1. gaseous TaCl2(OMe), name: dichloro(methoxo)tantalum: ωB97M-V//ωB97X-D3(BJ) contribution of tantalum 5d atomic orbitals to the molecular orbital holding the excess electron in the relaxed anion 50 %, contribution of tantalum 6s atomic orbitals to the molecular orbital holding the excess electron in the relaxed anion 43 %, portion of the geometry-optimised anion's extra-electron orbital falling outside the shells occupied in the free atoms 5 %, root-mean-square (RMS) radius of the orbital occupied by the extra electron in the geometry-optimized anion 2.0 Å